hybrid DFT (HSE06) gives Mg27Te16Se7S4 [F-43m, No. 216] a theoretical VBM–CBM gap of 1.42 eV.
hybrid DFT (HSE06) gives CaCdFeAlO5 [P2_12_12_1, No. 19] a theoretical VBM–CBM gap of 3.07 eV.
hybrid DFT (HSE06) gives Sr7ZnIr16O48 [P31m] a theoretical VBM–CBM gap of 0.46 eV.
r2SCAN+U predicts that Cu2Mg7O9 [I4/mmm] has a theoretical VBM–CBM gap of 1.51 eV.
hybrid DFT (HSE06) gives GdSn2TaV8O28 [P2_1/c, No. 14] a theoretical VBM–CBM gap of 4.02 eV.
hybrid DFT (HSE06) predicts that Ba4Al6O13 [I-43m, No. 217] has a theoretical VBM–CBM gap of 4.60 eV.
DFT (r2SCAN) predicts that Sc2MnB6 [Pbam, No. 55] has a theoretical VBM–CBM gap of 0.00 eV.
hybrid DFT (HSE06) gives LiGaBr4 [I-4, No. 82] a theoretical VBM–CBM gap of 5.03 eV.